Calculated properties

* LaCoGe2 (lanthanum cobalt germanide) [Cmcm], (131)-oriented surface: DFT (r2SCAN) work function φ 3.7 eV
* Mn-Pd compound Mn3Pd [R-3m], (10-14)-oriented surface: DFT (r2SCAN) work function φ 4.1 eV
* AlB2-type MnB2, (10-11)-oriented surface: DFT (r2SCAN) work function φ 4.8 eV [experimental value: MnB2 (P6/mmm): work function = 4.14 eV (thermionic emission)]
* NbCrAs2 (niobium chromium arsenide) [P-3m1], (01-12)-oriented surface: DFT (r2SCAN) work function φ 4.6 eV
* Co-Ga compound Co3Ga [P4/mmm], (101)-oriented surface: DFT (r2SCAN) work function φ 4.3 eV
* MoMnC (molybdenum manganese carbide) [P2_1/c], (10-1)-oriented surface: DFT (r2SCAN) work function φ 4.0 eV
* KWO3 [Pm-3m], (210) surface: DFT (r2SCAN) work function φ 2.8 eV
* Cr2Mn3 [I4/mmm], (110) surface: r2SCAN+rVV10 work function φ 4.7 eV
* Ta-Mn-Al compound TaMnAl [Imma], (301)-oriented surface: DFT (r2SCAN) work function φ 4.2 eV
* Co3Pt [Pm-3m], (211) surface: DFT (r2SCAN) work function φ 4.7 eV
* GaSnSb (gallium tin antimonide) [P6_3/mmc], (11-22)-oriented surface: r2SCAN+rVV10 work function φ 4.6 eV
* ZrNb5C5 [C2/m], (101) surface: DFT (r2SCAN) work function φ 3.7 eV
* Fe-Co-Al compound Fe7Co3Al10 [P2/m], (30-2)-oriented surface: DFT (r2SCAN) work function φ 4.7 eV
* Fe-Ni-Pt compound Fe4NiPt2 [I4/mmm], (103)-oriented surface: DFT (r2SCAN) work function φ 4.5 eV
* La4GdO7 (lanthanum gadolinium oxide) [R-3m], (01-12)-oriented surface: DFT (r2SCAN) work function φ 2.6 eV
* Ti-Fe-Pd-Sn compound Ti4Fe2Pd3Sn4 [P4_2/nmc], (100)-oriented surface: DFT (r2SCAN) work function φ 4.3 eV
* TcO2 (technetium oxide) [P4_2/mnm], (110)-oriented surface: DFT (r2SCAN) work function φ 5.5 eV
* HfTi4N [C2/c], (21-1) surface: DFT (r2SCAN) work function φ 3.5 eV
* Mo-Fe-Ru compound MoFe2Ru3 [R-3m], (10-11)-oriented surface: DFT (r2SCAN) work function φ 4.6 eV
* LaMnCoSi2 [P4/nmm], (102) surface: DFT (r2SCAN) work function φ 4.0 eV
* Th5Co2Pd13 [C2/m], (001) surface, no spin: DFT (r2SCAN) work function φ 4.2 eV
* InSn2Sb (indium tin antimonide) [Pmmn], (101)-oriented surface: r2SCAN+rVV10 work function φ 4.3 eV
* Mn3Fe [P4/mmm], (111) surface: DFT (r2SCAN) work function φ 4.6 eV
* Re-Al compound Re3Al [Pm-3n], (110)-oriented surface: DFT-PBEsol work function φ 4.6 eV
* Hf3PtC2 [Cmcm], (001) surface: DFT (r2SCAN) work function φ 3.9 eV
* Ca6Pt5RhF24 (calcium platinum rhodium fluoride) [P-1], (100)-oriented surface: DFT (r2SCAN) work function φ 4.9 eV
* B19 WIr [Pmma], (011) surface: DFT (r2SCAN) work function φ 4.7 eV
* Fe4Co3Ni [P2/m], (100) surface: DFT (r2SCAN) work function φ 4.9 eV
* Sc-Cr-Co compound Sc2CrCo3 [P6_3/mmc], (11-22)-oriented surface: r2SCAN+rVV10 work function φ 4.0 eV
* Y-Co-Al compound YCoAl4 [Cmcm], (010)-oriented surface, no spin: DFT (r2SCAN) work function φ 4.1 eV
* Cs-Pt-Hg compound Cs2PtHg [P-3m1], (02-21)-oriented surface: DFT (r2SCAN) work function φ 1.8 eV
* Ti-W-Fe compound TiW2Fe [Fm-3m], (221)-oriented surface: DFT (r2SCAN) work function φ 4.0 eV